First-principles data

hexagonal LiAlSi₂C₃ in No. 194 was studied in DFT (r2SCAN), where its net magnetic moment μ equals 0.00 μB per atom. tetragonal TiCoRu₂B in No. 127 was studied in DFT (r2SCAN), where its theoretical density equals 8.95 g/cm^3, its energy relative to competing phases equals 20 meV per atom, its cohesive energy of the solid equals 6.13 eV/atom and its DOS at the Fermi level equals 0.45 per eV per atom. Within r2SCAN, against HSE06's band edges, Hᵢ in monoclinic Cu₂SiSe₃ in No. 9 is found to have a donor level below the CBM of 0.78 eV, an acceptor level above the VBM of 0.36 eV, an energy separation between the deepest defect level and the nearest band edge of 0.36 eV and a H⁺ interstitial formation energy at the valence band edge of 1.32 eV. tetragonal W₇Tc₂Si in No. 123 (element: Si) was studied in DFT (r2SCAN), where its E_surf for the lowest-energy termination of the most easily formed face equals 2.17 J m⁻², its electron work function for the energetically most favorable surface orientation and termination equals 4.88 eV and its silicon share of the lowest-energy facet viewed down the surface normal equals 40 %. Within DFT (r2SCAN), Sc4NbC4 in C2/m is found to have a bulk elastic modulus of 154 GPa. Within DFT (r2SCAN), a (310)-oriented surface of tetragonal Mg₁₁Zn₄ScS₁₆ in No. 139 is found to have a surface energy of 0.63 J m⁻². Within r2SCAN+rVV10, tetragonal YSi in No. 141 is found to have a ΔH_f of -0.88 eV/atom. In the lab, YSi (Cmcm) shows a formation enthalpy of -135 kJ/mol (298 K). Within r2SCAN+rVV10, triclinic Sr₁₃Pd₂ in No. 2 is found to have a bulk elastic modulus of 14 GPa. tetragonal TaMo₇Ge₄Si₁₂ in No. 123 (compare: mixture) was studied in DFT-LDA, where its LDA equilibrium volume equals 13.54 Å^3/atom and its E_f (LDA) equals -0.493 eV/atom. Within DFT (r2SCAN), a (100)-oriented surface of cubic Mg₃ZnN in No. 221 is found to have a r²SCAN ΔE_ads(Cl) of -2.40 eV. Within r2SCAN with the RPA's correction, V_O[0] in β-quartz SiO₂ is found to have a RPA-corrected E_f(V_O) of 5.74 eV. Within the study of doping limits (r2SCAN, against HSE06's band edges), orthorhombic Ag₂CdGeS₄ in No. 33 is found to have an n-type doping limit (E_CBM − E_F) of 0.39 eV, a p-type dopability limit above the valence band edge of 0.40 eV and a max(n-type doping limit below CBM, p-type doping limit above VBM) of 0.40 eV. Within r2SCAN+rVV10, a (110)-oriented surface of orthorhombic Mg₂CdTe₃ in No. 36 is found to have a valence band maximum below the vacuum level of 6.05 eV. Within DFT (r2SCAN), rhombohedral NiZr₈As₄Te₈ in No. 160 is found to have a theoretical density of 6.30 g/cm^3, an energy relative to competing phases of 11 meV per atom, a cohesive energy of the solid of 4.93 eV/atom and a DOS at the Fermi level of 0.32 per eV per atom. orthorhombic CaMg₅MnO₈ in No. 71 was studied in hybrid DFT (HSE06), where its ΔH_f equals -2.59 eV/atom. A (111)-oriented surface of monoclinic Ta₃₅WN₁₈ in No. 8 was studied in DFT (PBEsol), where its surface energy equals 2.89 J m⁻². monoclinic TlV₈Se₁₄S₂ in No. 6 was studied in DFT (r2SCAN), where its theoretical density equals 4.65 g/cm^3, its energy relative to competing phases equals 30 meV per atom, its cohesive energy of the solid equals 4.08 eV/atom and its DOS at the Fermi level equals 0.23 per eV per atom. Within DFT (r2SCAN), monoclinic Zr₂O₃I₂ in No. 12 is found to have a net magnetic moment μ of 0.00 μB per atom. AgAlTe2 in I-42d was studied in an optimally tuned hybrid (PBE-based), where its tuned amount of Fock exchange in the short range equals 34.7 % and its spread Ω of the Wannier function used in the optimal tuning equals 3.22 Å². triclinic Y₆Mg₃O₂N₂Se₆F₂ in No. 2 was studied in r2SCAN+rVV10, where its mean atomic volume equals 18.4 Å^3/atom. Within DFT (r2SCAN), Hf5O2N5 in C2/m is found to have a mean atomic volume of 11.6 Å^3/atom. trigonal Sc₂Ru₃RhAl₄ in No. 156 was studied in DFT (r2SCAN), where its net magnetic moment μ equals 0.00 μB per atom. Within r2SCAN+U, Ca7Cu8NiO16 in Fmm2 is found to have a mean atomic volume of 11.7 Å^3/atom. Within DFT (r2SCAN), rhombohedral LiHoTe₂ in No. 166 is found to have a mean atomic volume of 28.6 Å^3/atom. cubic Ga₃AlSb₄ in No. 215 was studied in hybrid DFT (HSE06), where its calculated minimum direct band gap equals 1.09 eV. Within DFT (r2SCAN), monoclinic Ag₃PbZn₄In(AsO₄)₆ in No. 5 is found to have a theoretical density of 5.83 g/cm^3, an energy relative to competing phases of 9 meV per atom and a cohesive energy of the solid of 4.01 eV/atom. Within DFT (r2SCAN), KBaScPoO6 in P4/nmm is found to have a bulk elastic modulus of 131 GPa. orthorhombic Ga(NH₂)F₂ in No. 19 was studied in r2SCAN, averaged at 300 K, over all directions, where its direction-averaged hole mass equals 1.55 m0. β-Ba₂TiO₄ was studied in hybrid DFT (HSE06), where its calculated minimum direct band gap equals 5.87 eV. orthorhombic SrB₂Se₄ in No. 66 was studied in hybrid DFT (HSE06), where its calculated minimum direct band gap equals 2.59 eV and its calculated band-gap energy (incl. SOC) equals 2.51 eV. Within DFT (r2SCAN), monoclinic K₆Li₅TlBa₅Zn₆GeF₃₆ in No. 8 is found to have a mean atomic volume of 13.5 Å^3/atom. Within hybrid DFT (HSE06), rhombohedral MnIr₂Al₄ in No. 166 is found to have a calculated band gap E_g of 0.00 eV.